First-principles data

gaseous AlMe3(py), name: trimethyl(pyridine)aluminium by ωB97M-V//ωB97X-D3(BJ) → C 2p AO contribution to the ionized MO (vertical ionization) 78 %, Al 3p AO contribution to the ionized MO (vertical ionization) 8 %, H 1s AO contribution to the ionized MO (vertical ionization) 6 %, C 2s AO contribution to the ionized MO (vertical ionization) 6 %, rms radius of the hole orbital for vertical ionization 2.0 Å
gaseous GePhCl3, name: trichloro(phenyl)germane by ωB97M-V//ωB97X-D3(BJ) → C 2p AO contribution to the ionized MO (vertical ionization) 98 %, rms radius of the hole orbital for vertical ionization 1.8 Å
gaseous InMe3(thf), name: trimethyl(tetrahydrofuran)indium by ωB97M-V//ωB97X-D3(BJ) → C 2p AO contribution to the ionized MO (vertical ionization) 76 %, In 5p AO contribution to the ionized MO (vertical ionization) 10 %, H 1s AO contribution to the ionized MO (vertical ionization) 5 %, C 2s AO contribution to the ionized MO (vertical ionization) 5 %, rms radius of the hole orbital for vertical ionization 2.1 Å
gaseous Ir(EtCp)(CO)2, name: dicarbonyl(ethylcyclopentadienyl)iridium by ωB97M-V//ωB97X-D3(BJ) → C 2p AO contribution to the ionized MO (vertical ionization) 57 %, Ir 5d AO contribution to the ionized MO (vertical ionization) 25 %, O 2p AO contribution to the ionized MO (vertical ionization) 13 %, rms radius of the hole orbital for vertical ionization 2.2 Å
gaseous SrCp2, name: bis(cyclopentadienyl)strontium by ωB97M-V//ωB97X-D3(BJ) → C 2p AO contribution to the ionized MO (vertical ionization) 98 %, rms radius of the hole orbital for vertical ionization 2.6 Å
gaseous AlMe2(OiPr), name: isopropoxodimethylaluminium (DMAI) by ωB97M-V//ωB97X-D3(BJ) → C 2p AO contribution to the ionized MO (vertical ionization) 55 %, O 2p AO contribution to the ionized MO (vertical ionization) 27 %, H 1s AO contribution to the ionized MO (vertical ionization) 8 %, rms radius of the hole orbital for vertical ionization 2.1 Å
gaseous InCpCl2, name: dichloro(cyclopentadienyl)indium by ωB97M-V//ωB97X-D3(BJ) → C 2p AO contribution to the ionized MO (vertical ionization) 90 %, Cl 3p AO contribution to the ionized MO (vertical ionization) 4 %, rms radius of the hole orbital for vertical ionization 1.8 Å
gaseous TiCpCl3, name: trichloro(cyclopentadienyl)titanium by ωB97M-V//ωB97X-D3(BJ) → C 2p AO contribution to the ionized MO (vertical ionization) 60 %, Cl 3p AO contribution to the ionized MO (vertical ionization) 30 %, Ti 3d AO contribution to the ionized MO (vertical ionization) 8 %, rms radius of the hole orbital for vertical ionization 2.2 Å
gaseous GaMe2(OPh), name: dimethyl(phenoxo)gallium by ωB97M-V//ωB97X-D3(BJ) → C 2p AO contribution to the ionized MO (vertical ionization) 77 %, O 2p AO contribution to the ionized MO (vertical ionization) 20 %, rms radius of the hole orbital for vertical ionization 2.0 Å
gaseous GeMe3(iPr), name: isopropyltrimethylgermane by ωB97M-V//ωB97X-D3(BJ) → C 2p AO contribution to the ionized MO (vertical ionization) 61 %, Ge 4p AO contribution to the ionized MO (vertical ionization) 18 %, H 1s AO contribution to the ionized MO (vertical ionization) 18 %, rms radius of the hole orbital for vertical ionization 2.0 Å
gaseous AlMe2(tBu), name: (tert-butyl)dimethylaluminium by ωB97M-V//ωB97X-D3(BJ) → C 2p AO contribution to the ionized MO (vertical ionization) 66 %, H 1s AO contribution to the ionized MO (vertical ionization) 17 %, Al 3p AO contribution to the ionized MO (vertical ionization) 10 %, rms radius of the hole orbital for vertical ionization 2.0 Å
gaseous In(MeCp)Me, name: methyl(methylcyclopentadienyl)indium by ωB97M-V//ωB97X-D3(BJ) → C 2p AO contribution to the ionized MO (vertical ionization) 41 %, In 5s AO contribution to the ionized MO (vertical ionization) 34 %, In 5p AO contribution to the ionized MO (vertical ionization) 17 %, rms radius of the hole orbital for vertical ionization 2.3 Å